DFT results

an O vacancy near the interface of amorphous HfO2 on amorphous InGaZnO4, 6.3 Å into the amorphous InGaZnO4 from interface 1, at a site bonded to 2 Ga + 1 In by HSE06 (remark: one site in one model) -> net spin moment (charge state 0) 0.00 μB, shortest distance across the vacancy, Ga-In (charge state 0) 2.77 Å
Se_i (intralayer) in free-standing monolayer 1T-PtSe₂ by HSE06 (remark: the same atoms are lower as another defect; the spin is unsure; such sites, shapes and spins missed their lab check) -> net spin moment (charge 0) 0.0 μB
substitutional Br on the P site in freestanding single-layer black phosphorus by HSE06 (remark: such sites, shapes and spins missed their lab check) -> net spin moment (charge 0) 0.0 μB, distance from the Br atom to its nearest neighbour, P (charge 0) 2.24 Å, Bader charge of the Br atom (charge 0) -0.35 e, net spin moment (charge -1) 1 μB, distance from the Br atom to its nearest neighbour, P (charge -1) 2.44 Å, Bader charge of the Br atom (charge -1) -0.43 e
near-interfacial V_O defect containing 2 added F atoms, a-HfO₂ on a-In₂O₃, 6.5 Å into the amorphous In2O3 from interface 1 by HSE06 (remark: one site in one model) -> net spin moment (charge state 0) 0.00 μB
a Ga vacancy with added H near the interface of amorphous HfO2 on amorphous InGa3Zn2O8, 3.0 Å into the amorphous InGa3Zn2O8 from interface 1 by HSE06 (remark: one site in one model) -> net spin moment (charge state 0) 0.00 μB, length of the H atom's shortest bond, to O (charge state 0) 0.973 Å, intrinsic atomic orbital (IAO) charge of the H atom (charge state 0) 0.41 e
O vacancy in the near-interface region of crystalline monoclinic HfO₂(001) on amorphous SiO₂, 3.4 Å into the monoclinic HfO2 from interface 1, at a site bonded to 3 Hf by HSE06 (remark: one site in one model; the defect moves or rebonds away from this site) -> net spin moment (charge state +2) 0.00 μB, shortest distance across the vacancy, Hf-Hf (charge state +2) 3.33 Å
Si dangling bond (backed by two Ge and one Si) with Sb in place of the Si near the interface of HfO2/SiO2 on Si0.75Ge0.25(001) strained to Si, 0.6 Å into the Si0.75Ge0.25 from interface 4, the lower (001) face of Si0.75Ge0.25 against SiO2 by HSE06 (remark: one site in one model) -> net spin moment (charge state 0) 0.00 μB, length of the Sb atom's shortest bond, to Ge (charge state 0) 2.593 Å, intrinsic atomic orbital (IAO) charge of the Sb atom (charge state 0) 0.07 e
F substituting for Se in free-standing monolayer InSe by HSE06 (remark: such sites, shapes and spins missed their lab check) -> net spin moment (charge +1) 0.0 μB, distance from the F atom to its nearest neighbour, In (charge +1) 2.37 Å, Bader charge of the F atom (charge +1) -0.83 e, net spin moment (charge 0) 1 μB, distance from the F atom to its nearest neighbour, In (charge 0) 2.17 Å, Bader charge of the F atom (charge 0) -0.83 e
missing gallium atom with added H near the interface of amorphous SiO₂ on amorphous InGaZnO₄, 2.6 Å into the amorphous InGaZnO4 from interface 1 by HSE06 (remark: one site in one model) -> net spin moment (charge state -2) 0.00 μB, length of the H atom's shortest bond, to O (charge state -2) 1.022 Å, intrinsic atomic orbital (IAO) charge of the H atom (charge state -2) 0.36 e
oxygen substituting for sulfur in a free-standing black-phosphorus-like puckered SnS monolayer by HSE06 (remark: such sites, shapes and spins missed their lab check) -> net spin moment (charge +2) 0.0 μB, distance from the O atom to its nearest neighbour, Sn (charge +2) 2.14 Å, Bader charge of the O atom (charge +2) -1.33 e, net spin moment (charge +1) 1 μB, distance from the O atom to its nearest neighbour, Sn (charge +1) 2.04 Å, Bader charge of the O atom (charge +1) -1.32 e
near-interface V_O, SiO₂ on the polar faces of GaN, 3.6 Å into the amorphous SiO2 from interface 1, the Ga face, (0001), of GaN against SiO2, at a site bonded to 2 Si by HSE06 (remark: one site in one model) -> net spin moment (charge state +1) 1 μB, shortest distance across the vacancy, Si-Si (charge state +1) 4.97 Å, largest Hirshfeld spin of one atom, on Si (charge state +1) 0.64 μB
isolated W atom on defective free-standing ML 1T-SnS₂ (one V_S, upper S sublayer), where it lands from above by r2SCAN+rVV10 -> net spin moment 2 μB